First-principles data

With rev-vdW-DF2, we obtain for the band of the antisymmetric Ti-Cl stretch of Cl bonded to Ti (mixed with the bend of OH bonded to Hf and Ti; skeletal bend at Ti bonded to three Cl and two O; the lower in wavenumber of 2 such; one mode per cell) at the reacting site after the step Hf-O-H* + TiCl4 → Hf-O-TiCl3* + HCl (earlier: HfCl4 binds at O-H and loses Cl as HCl, then H2O replaces the grafted group's Cl with OH, releasing HCl (three times)) on alpha-cristobalite SiO2 (101) surface carrying 4.9 × 10¹⁴ single silanols/cm² (simulation cell of 1.6 nm²) (remark: the product may have lower forms) a ⟨d⟩ of the stretching bonds of 2.205 Å.